Simulation summary

crystal  symmetry  case  functional  remark  calculated energy band gap [eV]  experimental value
antiperovskite tetracobalt nitride  -  biaxially strained by +1.6% in the (001) plane  r2SCAN+rVV10  -  0.00  -
WTi2C3  Cm  on the lattice of WMo2C3  HSE12  -  0.00  -
CABB  Fm3̄m, #225  -  HSE06@PBE  -  2.16  band gap = 1.96 eV (indirect)
CaMgZn  I4mm, #107  -  HSE  doubtful: it relaxed to a cell whose proportions differ from the given one's by over 8%  0.00  -
HfSSe  P2₁/m, #11  -  evGW0@r2SCAN  -  1.75  -
CaHfSiO5  C2/c  -  LDA  -  4.93  -
Cu₂ZnSiS₂Te₂  C2, #5  biaxially strained by -1.5% in the (001) plane  SCAN+rVV10  -  1.07  -
MnP-type tungsten monophosphide  Pnma, #62  -  r2SCAN+SOC  -  0.00  band gap = 0 eV (B31, a metal, no gap)